DFT results

crystal & system & theory & distance between the titanium solute and its closest nickel neighbor [Å] & distance between the titanium solute and its closest aluminum neighbor [Å] & QTAIM charge of the Ti solute [e] & Voronoi atomic volume of segregated Ti [Å3] \\
\hline
NiAl (CsCl prototype), Σ5 (210)[001] symmetric tilt GB, Ti on Al site & most energetically favourable site, 1 impurity atom per 0.73 nm² & r²SCAN & 2.46 & 2.88 & 1.38 & 14.0 \\